DFT results

* V_O near the SiO₂/Si₀.₇₅Ge₀.₂₅(110) interface, Si₀.₇₅Ge₀.₂₅ strained to Si, layer: amorphous SiO₂, distance from interface 2: 0.6 Å, bonded atoms: 2 Si: DFT-HSE06 (remark: one site in one model; one charge is only metastable; not converged with the cell's size; this method missed its lab check) Franck–Condon (vertical) charge transition level, +2 → +1, above the Si₀.₇₅Ge₀.₂₅ valence band edge 0.03 eV, relaxation energy after the vertical transition from charge +2 to +1 0.25 eV, configuration coordinate displacement ΔQ for the +2/+1 transition 2.4 amu^½ Å
* V_Si near the interface of a pseudomorphic Si₀.₇₅Ge₀.₂₅ epilayer on Si(001), 7.6 Å deep in Si₀.₇₅Ge₀.₂₅ from interface 1, site coordinated by 1 Ge and 3 Si: DFT-HSE06 (remark: one site in one model; this method missed its lab check; includes rebonding) Franck–Condon (vertical) charge transition level, -1 → -2, above the Si₀.₇₅Ge₀.₂₅ valence band edge 1.00 eV, relaxation energy after the vertical transition from charge -1 to -2 0.25 eV, Franck–Condon (vertical) charge transition level, -2 → -1, above the Si₀.₇₅Ge₀.₂₅ valence band edge 0.48 eV, relaxation energy after the vertical transition from charge -2 to -1 0.27 eV, configuration coordinate displacement ΔQ for the -1/-2 transition 7.1 amu^½ Å